Computed values

Formula, Symmetry, Case, Theory, Remark, Isotropic ¹¹⁹Sn hyperfine coupling constant A_iso [MHz], Axial hyperfine parameter b(¹¹⁹Sn) in A∥ = a + 2b [MHz]
rutile SnO2, P42/mnm, "Al on Sn's site next to a vacancy of O, charge +2, spin 1/2, about Cs symmetry, nucleus: Sn with 6 O at 2.04 to 2.08 Å, 4.63 Å from the atom with the most spin", PBEsol on HSE06 geometries, the isotropic part lacks core polarization, 24.5, 0.35